DFT results

Crystal, Symmetry, Case, Method, Remark, Result
diamond-cubic Ge, Fd-3m, "Al on Ge's site next to S on Ge's site, at the measured lattice, charge +1", r²SCAN, such values missed their lab check; one k-point can split like atoms by about 0.3 eV, "initial-state Ge 2p core-level binding energy shift relative to the pristine crystal, averaged over 3 atoms at 3.1 Å from the defect center (lower value of 2 inequivalent site types at that distance) -0.25 eV; mean Ge 2p BE shift vs. defect-free bulk in the initial-state approximation (3 atoms 3.1 Å from the defect centre, higher-valued of 2 groups at this distance) 1.05 eV; initial-state Ge 2p ΔBE referenced to the defect-free host (1 atom, distance to defect center 4.2 Å, algebraic minimum over 2 nonequivalent sites at that distance) 0.09 eV; mean Ge 2p BE shift vs. defect-free bulk in the initial-state approximation (6 atoms 4.2 Å from the defect centre, higher-valued of 2 groups at this distance) 0.29 eV; Ge 2p binding-energy shift from the defect-free crystal in the initial-state approximation (average of 3 atoms 5.0 Å from the defect center) 0.32 eV"
alpha-quartz germanium dioxide, -, "V_O–V_O center, charge state +2", r²SCAN, such values missed their lab check; an unsure alignment, "ΔE_B(Ge 2p) w.r.t. perfect bulk (initial-state approx., 1 atom, 7.3 Å from defect center) 1.31 eV; ΔE_B(Ge 2p) w.r.t. perfect bulk (initial-state approx., 1 atom, 7.4 Å from defect center) 1.27 eV"